Calculated properties

r2SCAN shifted to the HSE06 gap gives monoclinic RaSr(O₂)₂ (space group C2/m, no. 12) a refractive index at 589 nm (along b) of 1.73, a refractive index at 589 nm (at 32° from c) of 1.77 and a refractive index at 589 nm (at 29° from a) of 1.88.

r2SCAN+rVV10 shifted to the HSE06 gap predicts that triclinic C₆H₅AsN₂S₂ (space group P1̄, no. 2) has a refractive index at 589 nm (at 33° from c) of 2.04, a refractive index at 589 nm (at 45° from b) of 2.13 and a refractive index at 589 nm (at 48° from a) of 2.56.

r2SCAN+rVV10 shifted to the HSE06 gap gives orthorhombic Ba₄PCl₅ (space group Immm, no. 71) a refractive index at 589 nm (along a) of 2.14, a refractive index at 589 nm (along b) of 2.01 and a refractive index at 589 nm (along c) of 2.05.

r2SCAN+rVV10 shifted to the HSE06 gap predicts that monoclinic TlLuGeS₃ (space group P2₁/m, no. 11) has a refractive index at 589 nm (perpendicular to the ab plane) of 2.86, a refractive index at 589 nm (along a) of 3.05 and a refractive index at 589 nm (along b) of 3.54.